{"formula": "Ge in place of one N atom 4.8 Å below the N-terminated ε-TaN(10-11) surface", "xc": "rev-vdW-DF2", "signed vertical distance of Ge above the clean slab's top atoms [Å]": -4.75, "displacement Δr of Ge from its nominal lattice site [Å]": 0.14, "d_min(Ge–Ta) [Å]": 2.30, "Bader charge of the germanium atom [e]": -0.90, "maximum relaxation distance of any host atom [Å]": 0.34}